Calculated properties

Crystal, Symmetry, Theory, Result
LaNiC2, Cc, r2SCAN, Ni NQCC (absolute value) 6.10 MHz; max. NQR freq. (Ni) 3.46 MHz
monoclinic LaBi3Ti3O12, "Pc, monoclinic", r2SCAN, bulk modulus 90.1 GPa
rhombohedral LaAl3Ge3, "R-3, rhombohedral", r2SCAN, Ge 4s PDOS per atom integrated over occupied states 1.3; normalized first moment of the occupied Ge 4s projected density of states about E_F -8.56 eV; Ge 4p PDOS per atom integrated over occupied states 3.1; normalized first moment of the occupied Ge 4p projected density of states about E_F -2.72 eV
Sc3Zr2TiN6, C2/m, r2SCAN, ε′(633 nm) -3.5; imaginary part of the dielectric constant at a wavelength of 633 nm 1.9